HSE run on monoclinic As2Se3 [P21/c], Cl on Se's site, on the 4e site with 2 As neighbours at a mean 2.41 Å (remark: this method missed its lab check on levels) finished: FWHM at 300 K of the luminescence from hole capture by a centre of charge 0 = 0.39 eV
DFT-LDA run on polar o-ZrO2 with 12.5% of the cations replaced by Fe and 3.12% of the O sites left vacant as compensation, cell and ions relaxed to zero stress, single Zr28Fe4O62 SQS cell (remark: not checked against measurements; the gap is narrow, which makes responses unsure) finished: mean high-frequency relative permittivity = 5.80
HSE06 on r²SCAN geometries run on amorphous 2:1:1 indium-gallium-zinc oxide, In atom (bonded to 5 O; 3.77 Å from the defect) at interstitial H (charge -1; as H on metal; nearest metals In at 1.8 Å, Ga at 2.6 Å, Zn at 2.7 Å, Zn at 2.7 Å and In at 2.7 Å) (remark: such values missed their lab check, which had only other elements; a learned potential made the glass; usually not the lowest form at this charge; includes a lasting rearrangement of the glass) finished: ¹¹⁵In nuclear quadrupole coupling constant (C_Q) = 288 MHz
harmonic transition-state theory on r²SCAN+rVV10//rev-vdW-DF2 run on splitting of chemisorbed RuCl(CO)3 into adsorbed Ru(CO)3 and a chlorine adatom on Al-terminated RuAl(100) (remark: the same calculation in rev-vdW-DF2 missed its lab check on barriers) finished: log10 of the forward rate constant in s⁻¹ at 200 °C = 12.2, log10 of the forward rate constant in s⁻¹ at 300 °C = 12.5, log10 of the forward rate constant in s⁻¹ at 400 °C = 12.8, lg(k_rev/s⁻¹) at 300 °C, site-normalised, unit coverages = 0.4
rev-vdW-DF2//r²SCAN+rVV10 run on bare bixbyite-type In2O3(111), ligand transfer O* + SiF4 → O-SiF3* + F*, which hands F to a top In atom (originally bonded to 5 O), 1.78 nm^2 surface supercell (remark: not checked against measurements; the ligand ends on another atom) finished: ΔE_rxn (separated reactants → product) = -1.29 eV
RPBE run on Ni at the fcc Rh Σ5 (210)[001] symmetric tilt GB, 0.81 nm² per solute atom (remark: only its sign in r2SCAN was checked against measurements) finished: free-surface minus interface segregation energy per solute atom (Rice-Wang, negative = embrittling), with the solute at its as-cleaved surface site = 0.15 eV
r²SCAN+rVV10 run on Mg/Ti co-substituted wurtzite AlN with cation-site fractions of 8.33% Mg and 8.33% Ti, (0001) film, equibiaxial strain +1%, one SQS realization (Al40Mg4Ti4N48), single polarization domain finished: clamped-ion piezoelectric constant e33 = -0.42 C m⁻², e33 − e33^(0), with e33^(0) the clamped-ion term = 2.51 C m⁻², clamped-ion elastic stiffness C33 = 416 GPa
harmonic transition-state theory on rev-vdW-DF2 run on splitting of chemisorbed CHCHCH into adsorbed CHCHC and a hydrogen adatom on Si-terminated WSi2(112) with the tetragonal structure (remark: this method missed its lab check on barriers) finished: log10 of the forward rate constant in s⁻¹ at 200 °C = 5.7, log10 of the forward rate constant in s⁻¹ at 300 °C = 7.0, log10 of the forward rate constant in s⁻¹ at 400 °C = 7.9, lg(k_rev/s⁻¹) at 300 °C, site-normalised, unit coverages = 1.6
CCSD(T)//PBE0-D3(BJ) run on gas-phase reaction Fe(CO)4(N2) → Fe(CO)3(N2) + CO (remark: a ground state's spin is unsure; the program warned about an electronic state; a large T1 diagnostic) finished: ΔH_diss(298 K) of the bond = 144.8 kJ/mol
RPBE run on CsCl-type IrAl(110) / about 10 Å of melt-quenched TiN / CsCl-type IrAl(110) junction, most stable of 3 small samples, stacking sequence given bottom to top, close-packed rows aligned (remark: the same calculation in r2SCAN missed its lab check; a learned potential made the glass) finished: minimum rigid work of separation over all cuts = 2.64 J m-2, W_sep (relaxed) at the weakest rigid cut = 2.05 J m-2, rigid work of separation (between the lower IrAl and the TiN) = 3.34 J/m², rigid work of separation (between the TiN and the upper IrAl) = 2.64 J/m²
PBEsol (partly with r²SCAN force constants) + T-matrix and Boltzmann transport run on indium gallium zinc oxide [#160], H_O, orientationally averaged, ordered configuration, Ga1Zn3-coordinated O site, defect charge +1, 1×10²⁰ defects per cm³, scattering by free carriers not included (remark: the same calculation in r2SCAN missed its lab check on dopants that give free carriers; the defect's scattering is probably a little low; the real, disordered material conducts heat much less well) finished: lattice thermal conductivity at 300 K with defect scattering from force-constant changes only = 19.3 W m-1 K-1
ωB97M-V//PBE0-D3(BJ) run on gaseous BMe2 finished: ground-state multiplicity = 2
ωB97M-V//ωB97X-D3(BJ) run on gas-phase dissociation SnCl2(OiPr)⁻ → SnCl(OiPr)⁻ + Cl (remark: not checked against measurements) finished: ΔE_diss(0 K) = 4.55 eV
HISS run on N2_i molecule in a-In-Ga-Zn-O at an In:Ga:Zn atomic ratio of 1:4:1, relative to N2 gas with EF at the conduction band minimum, for a void-adjacent site whose q = 0 configuration is molecular N2 with neither N metal-bound (remark: a learned potential made the glass; not checked against measurements; without dispersion; one site in one model) finished: charged-state formation energy (q = 0) = 1.39 eV
RPBE run on RuAl(110) / TiN(111) (N-terminated) coincidence interface containing interstitial H, interfacial solute density of one atom per 1.64 nm², 13:21 surface cells in coincidence at 11.3°, TiN side strained by 1.7% and -1.2% (remark: the same calculation in r2SCAN missed its lab check; an idealized interface, with no sites tried inside the TiN) finished: Rice-Wang change in cleavage work per impurity atom (negative when embrittling), impurity left on the RuAl side of the cleaved interface = -0.80 eV
HSE06 ΔSCF run on HfO2 on (0001)-oriented GaN, O atom (bonded to 3 Hf at 2.02 to 2.14 Å; 4.0 Å into the amorphous HfO2 from the interface at the Ga face (0001) of GaN) in a stack (remark: atoms' shifts narrowly missed their lab check; one small model of the interface) finished: O 1s CLS vs. mean BE inside a-HfO2 = 0.03 eV